Calculated properties

When PtS (platinum(II) sulfide) (P42/mmc, #131) is calculated with PET-OMat-S (machine-learned potential), the lowest optical phonon at the zone centre (negative if imaginary) is 106.7 cm⁻¹.
When Ga2PBi (P-4m2, #115) is calculated with GGA-PBEsol, the lowest optical phonon at the zone centre (negative if imaginary) is 48.44 cm⁻¹, the mean lattice thermal conductivity at 300 K is 9.489 W/(m K), the lattice thermal conductivity along the c axis at 300 K is 8.422 W/(m K) and the mean lattice thermal conductivity at 300 K with a single isotope of each element is 9.588 W/(m K).
When Cs2SCl6 (Fm-3m, #225) is calculated with r²SCAN, the lowest optical phonon at the zone centre (negative if imaginary) is 53.59 cm⁻¹, the mean lattice thermal conductivity at 300 K is 0.829 W/(m K) and the mean lattice thermal conductivity at 300 K with a single isotope of each element is 0.856 W/(m K).
When B3N2P (I-4m2, #119) is calculated with GAM, the lowest optical phonon at the zone centre (negative if imaginary) is 366.7 cm⁻¹, the mean electronic relative permittivity is 7.518 and the long-wavelength refractive index (mean over directions) is 2.742.
When Sc2PBi (P63/mmc) (+1.5% biaxial strain in the (11-20) plane, other dimensions held) is calculated with GGA-PBEsol, the lowest optical phonon at the zone centre (negative if imaginary) is 46.32 cm⁻¹.
We ran MACE-MPA-0 (machine-learned potential) on VMoF6 (R-3) (+2.25% uniaxial strain along [11-20]) and found that its lowest optical phonon at the zone centre (negative if imaginary) is 106.2 cm⁻¹.
We ran GGA-PBEsol on LaNbS4 (C2/c, #15) and found that its lowest optical phonon at the zone centre (negative if imaginary) is 66.01 cm⁻¹.
In the lab, Lu2Si2O7 (C2/m) shows a refractive index of 1.74 (Ce-doped). We ran r²SCAN on thortveitite-type lutetium pyrosilicate (+3% biaxial strain in the (100) plane, other dimensions held) and found that its lowest optical phonon at the zone centre (negative if imaginary) is 90.81 cm⁻¹, its mean electronic relative permittivity is 3.075 and its long-wavelength refractive index (mean over directions) is 1.753.
We ran GGA-PBEsol on Ag2SnS2Te (Imm2) and found that its lowest optical phonon at the zone centre (negative if imaginary) is 30.88 cm⁻¹.
When ordered Hg0.4Zn0.6S0.2Se0.8 (R3m, #160) (+1.2% biaxial strain in the (11-20) plane) is calculated with GGA-PBEsol, the lowest optical phonon at the zone centre (negative if imaginary) is 19.89 cm⁻¹.
When In4AlAsBi4 (R3m, #160) is calculated with r²SCAN, the lowest optical phonon at the zone centre (negative if imaginary) is 20.56 cm⁻¹, the mean lattice thermal conductivity at 300 K is 4.341 W/(m K), the lattice thermal conductivity across the c axis at 300 K is 4.804 W/(m K) and the mean lattice thermal conductivity at 300 K with a single isotope of each element is 4.343 W/(m K).
When CaCdSn (P63mc, #186) is calculated with WC, the lowest optical phonon at the zone centre (negative if imaginary) is 74.23 cm⁻¹.
We ran MACE-MPA-0 (machine-learned potential) on ScZrTi2P2 (I4mm, #107) and found that its lowest optical phonon at the zone centre (negative if imaginary) is 143.8 cm⁻¹.
When Zr2Ir2BiSb (P-4m2, #115) is calculated with LDA, the lowest optical phonon at the zone centre (negative if imaginary) is 93.80 cm⁻¹.
When TaNO (C2/m) (-2.4% biaxial strain in the (100) plane) is calculated with GGA-PBEsol, the lowest optical phonon at the zone centre (negative if imaginary) is 72.58 cm⁻¹, the mean electronic relative permittivity is 7.457 and the long-wavelength refractive index (mean over directions) is 2.731.
When BiGaO3 (Cm, #8) (at 9 GPa) is calculated with r²SCAN, the lowest optical phonon at the zone centre (negative if imaginary) is 56.96 cm⁻¹, the mean electronic relative permittivity is 5.404 and the long-wavelength refractive index (mean over directions) is 2.325.